According to LDA, scandium orthoaluminate [P63/mmc] has a static dielectric constant of 16.9. According to RPBE, K3SbAs2Cl2 [Fmm2] (at 3 GPa) has a calculated band gap of 0.00 eV.